Computed values

## Li2B2S5 (Cmcm), point defect C_B, 1 out of 8
HSE results
cell length a: 15.87 Å
unit-cell parameter b: 6.525 Å
c: 6.944 Å
average bond length at the dopant site (3 nearest neighbors): 1.730 Å
change in average atomic volume: -0.681 %

## TiNb2SiC4 (P3m1), point defect Ta_Nb (site 2 of 2), 1 out of 8
r²SCAN results
cell length a: 3.331 Å
c: 10.76 Å
average bond length at the dopant site (4 nearest neighbors): 2.064 Å
change in average atomic volume: -0.028 %